Calculated properties

| Crystal | Case | Method | Remark | Stable charge state at the VBM of amorphous InGa3Zn2O8 [e] |
|---|---|---|---|---|
| V_O + N near the interface of a-HfO2 on a-InGa3Zn2O8 | 2.5 Å into the a-InGa3Zn2O8 from interface 1 | r2SCAN | one site in one model; shallow levels aren't counted; includes a wider rearrangement of the stack; a more oxidized form may be more stable; its depth differs with its charge | 5 |